First-principles data

crystal & space group & method & electron occupation of the 5p subshell per tellurium atom & Te 5p-band center vs. EF (occupied states) [eV] \\
\hline
CoCr₂Te₄ & C2/m, No. 12 & r2SCAN & 4.4 & -3.17 \\